We ran r²SCAN on Ti₃AlN₂ MAX phase and found that its volume is 11.9 A^3/atom.
When VWRhPt (Pmmm) (+3% shear strain between [100] and [001]) is calculated with HSE06 (remark: without LO-TO splitting), the top zone-centre optical mode is 253 cm⁻¹.
We ran r²SCAN on LuSc3N4 (P4/mmm) and found that its volume is 12.0 A^3/atom.
We ran r²SCAN on ZrIr₂Fe (P4/mmm) (remark: doubtful: it relaxed to a cell whose proportions differ from the given one's by over 8%) and found that its mean density of states in a window of roughly ±0.4 eV centred on E_F is 0.634 states/eV per atom, its spin polarization around the Fermi energy is -61.00 %, its maximum phonon frequency at Γ (simulation cell) is 243.8 cm⁻¹ and its maximum site-projected spin moment is 3.284 Bohr magnetons.
When Ta2AlCo5 (C222) is calculated with LAK, the mean density of states in a window of roughly ±0.4 eV centred on E_F is 0.495 states/eV per atom, the spin polarization around the Fermi energy is -28.00 % and the maximum site-projected spin moment is 1.664 Bohr magnetons.
We ran HSE06 on TaAgNiCu (I4̄m2) and found that its mean density of states in a window of roughly ±0.2 eV centred on E_F is 0.622 states/eV per atom and its mean carrier speed at the Fermi energy is 3.037 10⁵ m/s.
When AlBPSb (P3m1) (-1% biaxial strain in the (0001) plane) is calculated with SCAN0, the computed electronic band gap is 1.97 eV.
We ran LDA on RhCu2Al2 (Cm) and found that its mean density of states in a window of roughly ±0.2 eV centred on E_F is 0.322 states/eV per atom.
When NiAuBi₂ (P3̄m1) (on the lattice of NiAuSn2) is calculated with r²SCAN+rVV10 (remark: doubtful), the mean carrier speed at the Fermi energy is 8.097 10⁵ m/s.
We ran LDA on ordered Cd₀.₂₅Hg₀.₇₅Se₀.₅Te₀.₅ (Cmm2) and found that its volume is 30.3 A^3/atom.
When Ti₂IrSi₃ (P4/mmm) (on the lattice of Ru2IrSi3) is calculated with HSE06, the computed electronic band gap is 0.00 eV.
We ran PET-OMat-S+D3(BJ) (machine-learned potential) on MgGa₂SiSb₄ (I4̄2m) and found that its enthalpy of formation is -0.01 eV per atom.